Calculated properties

* Sr adatom on freestanding 1H-MoS2 (monolayer) with one Mo atom substituted by Re, as adsorbed, periodic sheet model with 81 atoms: r2SCAN+rVV10 E_HOMO vs. vacuum level on the side with the atom -3.32 eV, lowest unoccupied level relative to vacuum on the atom side -3.01 eV
* one Ca atom on free-standing monolayer 1H-MoS2 with O in place of both S atoms of one column, where it lands, in a periodic sheet of 81 atoms: HSE06+rVV10 on r2SCAN+rVV10 geometries (remark: the spin state depends on the k-mesh) E_HOMO vs. vacuum level on the side with the atom -3.74 eV, lowest unoccupied level relative to vacuum on the atom side -3.29 eV
* one Mg atom on a free-standing 1H-MoSe2 sheet with an O impurity on one Se site of the upper surface, adsorbed state reached from the upper face, periodic substrate layer of 81 atoms: r2SCAN+rVV10 E_HOMO vs. vacuum level on the side with the atom -4.46 eV, lowest unoccupied level relative to vacuum on the atom side -4.00 eV
* one V atom on a free-standing 1H-WSe2 sheet with an O impurity on one Se site of the upper surface, adsorbed state reached from the upper face, periodic substrate layer of 81 atoms: r2SCAN+rVV10 E_HOMO vs. vacuum level on the side with the atom -3.92 eV, lowest unoccupied level relative to vacuum on the atom side -3.65 eV
* one Sr atom on free-standing monolayer GaS with one S vacancy in the upper face, where it lands from above, in a periodic sheet of 63 atoms: HSE06+rVV10 on r2SCAN+rVV10 geometries E_HOMO vs. vacuum level on the side with the atom -4.46 eV, lowest unoccupied level relative to vacuum on the atom side -2.71 eV